Simulation summary

[r²SCAN shifted to the HSE06 gap] SrMgPH [R-3m]: RI (long-wavelength limit) = 2.34, high-frequency relative permittivity = 5.47, refractive index at a wavelength of 589 nm = 2.52, static electronic birefringence = 0.052, refractive-index anisotropy at 589 nm = 0.084, direct absorption edge (α = 1 μm⁻¹) = 3.07 eV
[r²SCAN shifted to the HSE06 gap] orthorhombic PtPr2O4 [Cmce]: RI (long-wavelength limit) = 2.37, high-frequency relative permittivity = 5.63, refractive index at a wavelength of 589 nm = 2.56, static electronic birefringence = 0.365, refractive-index anisotropy at 589 nm = 0.564, direct absorption edge (α = 1 μm⁻¹) = 2.79 eV
[r²SCAN+rVV10 shifted to the HSE06 gap] CsRb2Tl3Cl6 [C2/m]: RI (long-wavelength limit) = 1.79, high-frequency relative permittivity = 3.21, refractive index at a wavelength of 589 nm = 1.83, static electronic birefringence = 0.008, refractive-index anisotropy at 589 nm = 0.008, constringence = 27
[r²SCAN+U+rVV10 shifted to the HSE06 gap] triclinic MnTlK2Cl8 [P-1]: RI (long-wavelength limit) = 1.82, high-frequency relative permittivity = 3.33, refractive index at a wavelength of 589 nm = 1.94, static electronic birefringence = 0.179, refractive-index anisotropy at 589 nm = 0.228, direct absorption edge (α = 1 μm⁻¹) = 2.24 eV
[r²SCAN+U shifted to the HSE06 gap] orthorhombic CoK2F5 [Pmmm]: RI (long-wavelength limit) = 1.45, high-frequency relative permittivity = 2.11, refractive index at a wavelength of 589 nm = 1.47, static electronic birefringence = 0.029, refractive-index anisotropy at 589 nm = 0.033, constringence = 35
[r²SCAN shifted to the HSE06 gap] orthorhombic BeCs2H4 [Pnma]: RI (long-wavelength limit) = 1.70, high-frequency relative permittivity = 2.89, refractive index at a wavelength of 589 nm = 1.73, static electronic birefringence = 0.001, refractive-index anisotropy at 589 nm = 0.001, constringence = 30
[r²SCAN+rVV10 shifted to the HSE06 gap] trigonal Bi4SiTe7 [P-3m1]: RI (long-wavelength limit) = 5.44, high-frequency relative permittivity = 29.6, refractive index at a wavelength of 589 nm = 6.12, static electronic birefringence = 0.252, refractive-index anisotropy at 589 nm = 0.160, direct absorption edge (α = 1 μm⁻¹) = 1.03 eV
[r²SCAN shifted to the HSE06 gap] triclinic Hf2ON2 [P1]: RI (long-wavelength limit) = 2.48, high-frequency relative permittivity = 6.14, refractive index at a wavelength of 589 nm = 2.58, static electronic birefringence = 0.032, refractive-index anisotropy at 589 nm = 0.037, constringence = 20